First-principles data

Task: estimate the DFT-LDA result for a neutral Ca-on-Ga antisite defect (Ca_Ga) in Ca₅Ga₂In (space group Fmmm, #69) (32-atom supercell).
Answer: density of states within about 0.4 eV of the Fermi level 0.819 states/eV per atom

Measurements on undoped BaSi2 (orthorhombic, BaSi2 type, Pnma) find a band gap of 1.3 eV (300 K, indirect; one of two listed values).
Q: What does r²SCANh give for Au substituting for Si (site 1 of 3) in orthorhombic BaSi2 (space group Pnma) (1 in 32)?
A: The calculated widest gap near the Fermi level is 0.791 eV, the calculated gap between filled and empty levels is 0.791 eV, the net spin moment of the cell is 1 μB and the largest spin moment on one atom is 0.108 μB.

Task: estimate the SevenNet-0 (machine-learned potential) result for a (010)-oriented surface of CuGe₂Hf₂ (space group C2/m, #12) (5.7 Å slab).
Answer: surface energy 1.62 J/m2

Task: estimate the PBEsol+U result for As substituting for O (next to 1 Ni) in Ba3NiO4 (space group R-3c) (1 in 16).
Answer: net spin moment of the cell 7 μB and largest spin moment on one atom 1.486 μB

Task: estimate the DFT-LDA result for a (100)-oriented surface of Cu₅Pd₂Rh (space group I4/mmm, #139) (7.6 Å slab) (remark: doubtful: it includes the strain energy of another functional's geometry).
Answer: surface energy 2.28 J/m2

Task: estimate the r2SCAN meta-GGA result for a (100) film of ScNiC2 (about 8 Å thick, with Fe for the outermost Ni) (remark: doubtful).
Answer: work function 3.84 eV

Q: What does r²SCAN+D3(BJ)-ATM give for a (100)-oriented surface of Nb₄Ti (space group C2/m, #12) (13.4 Å slab)?
A: The density of states within about 0.2 eV of the Fermi level is 1.267 states/eV per atom.

Task: estimate the PET-OMAD-S (machine-learned potential) result for AgLaSi (space group Cmcm, #63).
Answer: bulk modulus 78 GPa

Task: estimate the DFT (PBEsol) result for a Cl-for-Se substitution (Cl_Se) (site 1 of 2) in As₃PSc₈Se₄ (space group R3̄m, #166) (1 of 8 replaced).
Answer: substitution energy 0.52 eV

Task: estimate the r2SCAN meta-GGA result for a Pb-for-Ti substitution (Pb_Ti) in Ni₄Ti₃ (space group R3̄, #148) (1 of 12 replaced) (remark: doubtful: the cells may differ in a second way, such as a distortion that only some of them made, so their differences needn't come from the stated change).
Answer: lattice constant c 4.986 Å, mean distance from the doped site to its 10 nearest neighbours 2.802 Å and change in volume per atom 2.055 %

Q: What does r²SCAN+rVV10+SOC give for the (101) surface of SrMgZn (space group P4/nmm) (7.9 Å film)?
A: The work function is 3.44 eV.

Q: What does HSE06 hybrid DFT give for the (110) surface of NiAgAl2 (space group P4/mmm) (8.2 Å film) (remark: doubtful: it includes the strain energy of another functional's geometry)?
A: The surface energy is 1.31 J/m2.

Task: estimate the DFT (PBEsol) result for MoNb₃Ta (space group P1̄, #2).
Answer: volume 17.1 Å³/atom

Q: What does HSE06 hybrid DFT give for a (112̄0)-oriented surface of CoNi₃ (space group P6̄m2, #187) (4.9 Å slab) (remark: doubtful: the cells may be in different spin or electronic states, so their differences needn't come from the stated change)?
A: The work function is 4.24 eV.

Task: estimate the HSE06 hybrid DFT result for a (110)-oriented surface of Mg₄Sr (space group I4/m, #87) (15.2 Å slab).
Answer: density of states within about 0.2 eV of the Fermi level 0.495 states/eV per atom

Q: What does r2SCAN meta-GGA give for the (100) surface of YMn2PN (space group Cmcm) (3.6 Å film) (remark: doubtful)?
A: The density of states within about 0.2 eV of the Fermi level is 0.342 states/eV per atom.

Q: What does SOGGA give for Mn2HfSnO6 (space group R3)?
A: The largest spin moment on one atom is 4.372 μB.

Task: estimate the HSE06 hybrid DFT result for a neutral As-on-Sb antisite defect (As_Sb) (site 4 of 4) in As₂GaIn₅Sb₄ (space group P1, #1) (36-atom supercell).
Answer: calculated gap between filled and empty levels 0.000 eV

Task: estimate the HSE06 hybrid DFT result for P substituting for O (next to 4 Gd) in Gd2Sn2O7 (space group Fd-3m) (1 in 28).
Answer: calculated gap between filled and empty levels 0.000 eV, net spin moment of the cell 55 μB and largest spin moment on one atom 6.845 μB

Q: What does r²SCAN+D4+SOC give for Cu₃In (space group I4/mmm, #139)?
A: The density of states within about 0.4 eV of the Fermi level is 0.270 states/eV per atom.

Q: What does HSE06@PBE give for the (001) surface of GeSiO4 (space group P-421m) (11.2 Å film)?
A: The ionization potential is 7.74 eV.

Q: What does DFT (PBEsol) give for a Co-for-Fe substitution (Co_Fe) in FeMnSi₂ (space group P4/mmm, #123) (1 of 8 replaced)?
A: The density of states within about 0.4 eV of the Fermi level is 0.702 states/eV per atom.

Task: estimate the HSE06 hybrid DFT result for AgIn2Te3I (space group Cm) (remark: doubtful: it includes the strain energy of another functional's geometry).
Answer: formation energy -0.47 eV/atom

Task: estimate the DFT (PBEsol) result for Mo₃NbTa₂ (space group P4/mmm, #123).
Answer: elastic constant C33 410.7 GPa, elastic constant C44 73.23 GPa, Poisson's ratio (Hill average) 0.331, longitudinal speed of sound in a polycrystal 5.393 km/s, transverse speed of sound in a polycrystal 2.711 km/s and elastic Debye temperature 356.8 K

Q: What does MS1 give for a neutral Rh self-interstitial (Rhᵢ) in IrPtRhY₃Zn₃ (space group P3, #143) (27-atom supercell, elemental reference states) (remark: doubtful: it includes the strain energy of another functional's geometry)?
A: The formation energy is 1.52 eV.

Task: estimate the MS1 result for Ca₂Ga₂O₅ (space group Ima2, #46).
Answer: calculated widest gap near the Fermi level 2.738 eV and calculated gap between filled and empty levels 2.738 eV

Q: What does DFT (PBEsol) give for a (100)-oriented surface of Mg₂S₅Zn₃ (space group Imm2, #44) (5.8 Å slab)?
A: The electron affinity is 3.32 eV.

Q: What does rMS-RPBEl give for Se₅TeV₃ (space group Cm, #8)?
A: The calculated band gap is 0.00 eV.

Q: What does vdW-DF-cx give for a neutral C interstitial in HfWRuC (space group P-6m2) (32-atom cell, from the pure elements) (remark: doubtful: it includes the strain energy of another functional's geometry)?
A: The formation energy is -0.02 eV.

Task: estimate the DFT (PBEsol) result for an In-for-Te substitution (In_Te) in F₃KOTe (space group P2₁, #4) (dopant: In, 25%) (remark: doubtful).
Answer: lattice constant b 5.026 Å, lattice constant c 7.696 Å and change in volume per atom 0.289 %

Task: estimate the r²SCAN+SOC result for the (100) surface of CeRuSi3 (space group I4mm) (6.2 Å film) (remark: doubtful: it includes the strain energy of another functional's geometry).
Answer: surface energy 1.49 J/m2

Task: estimate the r2SCAN meta-GGA result for a (001)-oriented surface of AuCuIn (space group I4/mmm, #139) (20.4 Å slab) (remark: doubtful).
Answer: work function 4.29 eV